PET-OMat-S (machine-learned potential) gives NbVAg8 [Cmmm] an enthalpy of formation of 0.2 eV atom⁻¹. DFT-PBEsol predicts that SrO [#221] has a theoretical minimum vertical band gap of 2.751 eV. Measurements on SrO (NaCl type, Fm-3m) find a smallest direct gap of 5.79 eV (single crystal, 2 K, direct gap at X point).